First-principles data

We ran r2SCAN+rVV10 on monoclinic C18H6S3 (P21, No. 4) and found that its average electron effective mass is 10.00 m0. We ran DFT (r2SCAN) on monoclinic LiBa3Pu2O9 (Cm, No. 8) and found that its average electron effective mass is 19.00 m0. We ran r2SCAN+rVV10 on C11H13N5O5 (P1) and found that its average electron effective mass is 5.70 m0. When triclinic Cs2Pd(NO2)2Cl2 (P-1, No. 2) is calculated with DFT (r2SCAN), the average electron effective mass is 3.00 m0. We ran r2SCAN+rVV10 on monoclinic Rb2TeBr4F2 (C2/m, No. 12) and found that its average electron effective mass is 0.83 m0. We ran r2SCAN+U on triclinic NiTiO3 (P1, No. 1) and found that its average electron effective mass is 18.00 m0. When BiTiO3Cl (C2/m) is calculated with r2SCAN+rVV10, the average electron effective mass is 3.00 m0. When trigonal La3Ga3Al2SnO14 (P321, No. 150) is calculated with DFT (r2SCAN), the average electron effective mass is 0.48 m0. When hexagonal ScH2Cl3 (P63/mmc, No. 194) is calculated with r2SCAN+rVV10, the average electron effective mass is 1.40 m0. We ran r2SCAN+U on Fe2Cr3O12 (P-1) and found that its average electron effective mass is 18.00 m0. When monoclinic Cu2HgSnTe3Se (Cm, No. 8) is calculated with HSE06 + SOC, the average electron effective mass is 0.17 m0. We ran r2SCAN+rVV10 on C12H14N2OS (P-1) and found that its average electron effective mass is 11.00 m0.